DFT results

With r2SCAN meta-GGA, we obtain for an ordered alloy with O substituting for 1 of 16 Si atoms in Si in Fd3̄m, No. 227 (charge-neutral Si₁₅O supercell, space group Imm2, sheared along [112̄] on the (111) plane, all other stresses zero) (remark: the cell distorts with no load, and only one orientation of that was followed) a true (Cauchy) shear stress when sheared by 21% of 6.87 GPa, a true (Cauchy) shear stress when sheared by 24.5% of 7.28 GPa, a true (Cauchy) shear stress when sheared by 28% of 7.48 GPa, a true (Cauchy) shear stress when sheared by 31.5% of 7.56 GPa and a true (Cauchy) shear stress when sheared by 35% of 7.36 GPa. With DFT (PBEsol), we obtain for an ordered alloy with Ge substituting for 1 of 8 Al atoms in AlN in P6₃mc, No. 186 (wurtzite-type, uncharged Al₇GeN₈ cell in space group P3m1, under pure shear stress along [1̄21̄0] on (101̄0), remaining stresses relaxed) a true (Cauchy) shear stress when sheared by 1.4% of 0.81 GPa, a true (Cauchy) shear stress when sheared by 3.5% of 2.46 GPa, a true (Cauchy) shear stress when sheared by 7% of 5.52 GPa, a true (Cauchy) shear stress when sheared by 10.5% of 8.50 GPa, a true (Cauchy) shear stress when sheared by 14% of 11.1 GPa and a true (Cauchy) shear stress when sheared by 17.5% of 13.2 GPa.